Computed values

- ordered Li$_2$Te$_{0.25}$S$_{0.75}$ (space group Pm$\bar{3}$m): DFT (PBEsol) mean electron mass 0.39 m_e
- ordered In$_{0.875}$Al$_{0.125}$As (space group R3m), V$_{\mathrm{As}}$[0] (site 4 of 8), 48-atom supercell: Hartree-Fock largest spin moment on one atom 0.185 μB
- MgZnSe2 (space group Pmn21): SevenNet-0 (machine-learned potential) shear modulus (Hill average) 20.14 GPa, Young's modulus (Hill average) 53.45 GPa, Poisson's ratio (Hill average) 0.327, longitudinal speed of sound in a polycrystal 4.391 km/s, transverse speed of sound in a polycrystal 2.226 km/s, elastic Debye temperature 253.1 K
- Na6 O1 Te2 (space group P$\bar{3}$m1), Te$_{\mathrm{i}}$[0], vs. pure elements, 27 atoms/cell: DFT (PBEsol) defect formation energy 1.16 eV